Within DFT-LDA, CuNi3Al4 (Im-3m) (remark: doubtful: it includes the strain energy of another functional's geometry) is found to have a mixing enthalpy with respect to Pm-3m NiAl and Pm-3m CuAl of -22.89 meV per atom.